Calculated properties

- amorphous Ga-Zn oxide (Ga:Zn = 1:1), Ga atom (bonded to 5 O; 3.48 Å from the defect) at interstitial H (charge -1; as H on metal; nearest metals Ga at 1.5 Å, Zn at 2.8 Å, Zn at 2.9 Å, Ga at 3.1 Å and Ga at 3.2 Å): LAK on r²SCAN geometries (remark: such values missed their lab check; a learned potential made the glass; usually not the lowest form at this charge) NQCC C_Q for Ga-71 -3.9 MHz
- amorphous In-Ga-Zn-O (In:Ga:Zn = 1:4:1), Ga atom (bonded to 4 O at 1.83 to 1.95 Å) (the 3rd highest in coupling of 3 such), defect-free, melt-quenched sample 7: r2SCAN (remark: such values missed their lab check; a learned potential made the glass; the sign means little, as η is near 1) NQCC C_Q for Ga-71 16.2 MHz, EFG asymmetry parameter η 0.91
- amorphous oxide of Ga and Zn in the atomic ratio 2:1, Ga atom (bonded to 4 O; 3.74 Å from the defect) at interstitial H (charge -1; as a hydroxyl; nearest metals Ga at 2.4 Å, Zn at 2.7 Å, Ga at 2.8 Å, Ga at 3.0 Å and Ga at 3.0 Å): HSE06 on r²SCAN geometries (remark: such values missed their lab check; a learned potential made the glass; metals trap two of the electrons) NQCC C_Q for Ga-71 18.4 MHz
- amorphous In-Ga-Zn-O (In:Ga:Zn = 1:3:2), Ga atom (bonded to 4 O at 1.80 to 1.90 Å), defect-free, melt-quenched sample 6: HSE06 on r²SCAN geometries (remark: such values missed their lab check; a learned potential made the glass; the sign means little, as η is near 1) NQCC C_Q for Ga-71 -16.3 MHz